DFT results

We ran HSE06 on r2SCAN+rVV10 geometries on ZrO2 in the tetragonal P42/nmc structure with La replacing 6.25% of the cations, charge-balanced by vacancies on 1.56% of the O sites (in-plane cell vectors of the polar phase's (111) plane scaled by -1% biaxial strain, own orientation of lowest energy, one special quasi-random Zr30La2O63 cell) (remark: the same calculation in r2SCAN+rVV10 missed its lab check) and found that its ΔE vs. polar Pca21 film is -3.2 meV per formula unit.
We ran HSE06 on r2SCAN+rVV10 geometries on tetragonal (P42/nmc) Hf0.5Zr0.5O2 with La on 6.25% of the cation sites and Ta on 6.25% of the cation sites (clamped to the polar phase's (001) plane at -2% biaxial strain, in its own lowest orientation, one quasi-random Hf14Zr14La2Ta2O64 cell) (remark: the same calculation in r2SCAN+rVV10 missed its lab check) and found that its ΔE vs. polar Pca21 film is 10.9 meV per formula unit.
We ran LDA on beryllium-doped HfO2 in the polar Pca2_1 phase, Be on 3.12% of cation sites with compensating V_O on 1.56% of O sites (in-plane cell vectors of the polar phase's (001) plane scaled by 0% biaxial strain, own orientation of lowest energy, one special quasi-random Hf31BeO63 cell) (remark: not checked against measurements) and found that its ΔE vs. polar Pca21 film is -0.1 meV per formula unit.
We ran HSE06 on r2SCAN+rVV10 geometries on O-deficient, Ba-doped monoclinic HfO2 (P21/c), 6.25% of cation sites holding Ba and 3.12% of O sites empty for charge neutrality (in-plane cell vectors of the polar phase's (001) plane scaled by +2% biaxial strain, own orientation of lowest energy, one special quasi-random Hf30Ba2O62 cell) (remark: not checked against measurements; the monoclinic phase is strongly distorted) and found that its ΔE vs. polar Pca21 film is -44.5 meV per formula unit.